Computed values

optB88-vdW predicts that Hf2ZrNi3PdAs4 (Cm) (remark: doubtful: it includes the strain energy of another functional's geometry) has an excess enthalpy over a mechanical mixture of I-42m Hf2ZrNi4As4 and I-42m Hf2ZrPd4As4 of 3.800 meV/atom.